Computed values

- complexation equilibrium [Ni(H₂O)₆]²⁺ + C₄H₅NO₄²⁻ ⇌ [Ni(C₄H₅NO₄)(H₂O)₃] + 3 H₂O in water, ligand, in any protonation state: iminodiacetate: r2SCAN-D4/SMD//B3LYP-D4 with 12 explicit outer waters (remark: the same calculation in ωB97M-V/SMD missed its lab check; the method's mean absolute error on like measurements is 1.9 log units; a structure keeps a stray imaginary mode) log₁₀ K_bind (25 °C) 14.0
- the aqueous equilibrium [Sc(H2O)7]³⁺ + C5H7O2⁻ ⇌ [Sc(C5H7O2)(H2O)5]²⁺ + 2 H2O, ligand, in any protonation state: acetylacetonate: ωB97M-V/SMD//B3LYP-D4 with no outer waters (remark: this method missed its lab check; the method's mean absolute error on like measurements is 8.1 log units) log₁₀ K_bind (25 °C) 21.3, ΔG° of reaction at 25 °C -121.8 kJ/mol
- the aqueous equilibrium [Bi(HO2)2(H2O)4]⁺ + HO2⁻ ⇌ [Bi(HO2)2(H2O2)(OH)(H2O)] + 2 H2O, ligand, in any protonation state: peroxide: PBE0-D3(BJ)/SMD//B3LYP-D4 with 12 explicit outer waters (remark: the same calculation in ωB97M-V/SMD missed its lab check; the method's mean absolute error on like measurements is 2.2 log units) log₁₀ K_bind (25 °C) 7.2
- reaction [Co(H₂O)₆]²⁺ + C₃H₅O₃⁻ ⇌ [Co(C₃H₅O₃)(H₂O)₅]⁺ + H₂O in aqueous solution, ligand, in any protonation state: L-lactate: PBE0-D3(BJ)/SMD//B3LYP-D4 with 12 explicit outer waters (remark: the same calculation in ωB97M-V/SMD missed its lab check; the method's mean absolute error on like measurements is 2.2 log units) log₁₀ K_bind (25 °C) 4.2
- the aqueous equilibrium [V(H2O)6]³⁺ + Cl⁻ ⇌ [VCl(H2O)5]²⁺ + H2O: ωB97M-V/SMD//B3LYP-D4 with 12 explicit outer waters (remark: this method missed its lab check; the method's mean absolute error on like measurements is 1.8 log units) log₁₀ K_bind (25 °C) -1.9, ΔG° of reaction at 25 °C 10.6 kJ/mol
- reaction [Co(H₂O)₆]²⁺ + H₂NSO₃⁻ ⇌ [Co(H₂NSO₃)(H₂O)₅]⁺ + H₂O in aqueous solution, ligand, in any protonation state: sulfamate: ωB97M-V/SMD//B3LYP-D4 with 12 explicit outer waters (remark: this method missed its lab check; the method's mean absolute error on like measurements is 1.8 log units) log₁₀ K_bind (25 °C) 3.0, ΔG° of reaction at 25 °C -17.2 kJ/mol
- aqueous complexation reaction [Zn(H₂O)₆]2+ + C₃H₃NS = [Zn(C₃H₃NS)(H₂O)₅]2+ + H₂O, ligand, in any protonation state: thiazole: PBE0-D3(BJ)/SMD//B3LYP-D4 with no outer waters (remark: the same calculation in ωB97M-V/SMD missed its lab check; the method's mean absolute error on like measurements is 8.8 log units) log₁₀ K_bind (25 °C) 1.2
- the aqueous equilibrium [Cu(H2O)4]⁺ + C5H5N ⇌ [Cu(C5H5N)(H2O)2]⁺ + 2 H2O, ligand, in any protonation state: pyridine: r2SCAN-D4/SMD//B3LYP-D4 with no outer waters (remark: the same calculation in ωB97M-V/SMD missed its lab check; the method's mean absolute error on like measurements is 8.8 log units) log₁₀ K_bind (25 °C) 7.9
- reaction of [Ga(C₂H₃N₃)(H₂O)₅]³⁺ with C₂H₃N₃ in water to yield [Ga(C₂H₃N₃)₂(H₂O)₄]³⁺ and H₂O, ligand, in any protonation state: 1,2,4-triazole: PBE0-D3(BJ)/SMD//B3LYP-D4 with 12 explicit outer waters (remark: the same calculation in ωB97M-V/SMD missed its lab check; the method's mean absolute error on like measurements is 2.2 log units; a structure keeps a stray imaginary mode) log₁₀ K_bind (25 °C) -1.8
- aqueous-phase ligand substitution [Pb(H₂O)₆]²⁺ + C₂H₄NO₂⁻ → [Pb(C₂H₄NO₂)(H₂O)₃]⁺ + 3 H₂O, ligand, in any protonation state: glycinate: ωB97M-V/SMD//B3LYP-D4 with 12 explicit outer waters (remark: this method missed its lab check; the method's mean absolute error on like measurements is 1.8 log units) log₁₀ K_bind (25 °C) 6.0, ΔG° of reaction at 25 °C -34.3 kJ/mol
- aqueous complexation reaction [Ni(H₂O)₆]2+ + CH₅N = [Ni(CH₅N)(H₂O)₅]2+ + H₂O, ligand, in any protonation state: methylamine: r2SCAN-D4/SMD//B3LYP-D4 with no outer waters (remark: the same calculation in ωB97M-V/SMD missed its lab check; the method's mean absolute error on like measurements is 8.8 log units) log₁₀ K_bind (25 °C) 5.3
- the aqueous equilibrium [Ca(H2O)8]²⁺ + C4H4O6²⁻ ⇌ [Ca(C4H4O6)(H2O)5] + 3 H2O, ligand, in any protonation state: L-tartrate: PBE0-D3(BJ)/SMD//B3LYP-D4 with 12 explicit outer waters (remark: the same calculation in ωB97M-V/SMD missed its lab check; the method's mean absolute error on like measurements is 2.2 log units) log₁₀ K_bind (25 °C) 8.9
- aqueous equilibrium [In(H2O)6]³⁺ + C6H4N3⁻ ⇌ [In(C6H4N3)(H2O)6]²⁺, ligand, in any protonation state: benzotriazole: PBE0-D3(BJ)/SMD//B3LYP-D4 with no outer waters (remark: the same calculation in ωB97M-V/SMD missed its lab check; the method's mean absolute error on like measurements is 8.8 log units) log₁₀ K_bind (25 °C) 9.6
- conversion of [Fe(H₂O)₆]²⁺ to [Fe(C₂H₇NO)(H₂O)₄]²⁺ in water with uptake of one C₂H₇NO and loss of 2 H₂O, ligand, in any protonation state: ethanolamine: PBE0-D3(BJ)/SMD//B3LYP-D4 with no outer waters (remark: the same calculation in ωB97M-V/SMD missed its lab check; the method's mean absolute error on like measurements is 8.8 log units) log₁₀ K_bind (25 °C) 6.2
- reaction [Ru(C₂H₃O₂)(H₂O)₅]²⁺ + C₂H₃O₂⁻ ⇌ [Ru(C₂H₃O₂)₂(H₂O)₄]⁺ + H₂O in aqueous solution, ligand, in any protonation state: acetate: ωB97M-V/SMD//B3LYP-D4 with no outer waters (remark: this method missed its lab check; the method's mean absolute error on like measurements is 8.1 log units) log₁₀ K_bind (25 °C) 12.7, ΔG° of reaction at 25 °C -72.3 kJ/mol
- aqueous equilibrium [Ce(H2O)8]³⁺ + C3H2O4²⁻ ⇌ [Ce(C3H2O4)(H2O)8]⁺, ligand, in any protonation state: malonate: r2SCAN-D4/SMD//B3LYP-D4 with no outer waters (remark: the same calculation in ωB97M-V/SMD missed its lab check; the method's mean absolute error on like measurements is 8.8 log units; Ce's f orbital was held fixed, which can move it by several kJ/mol) log₁₀ K_bind (25 °C) 12.9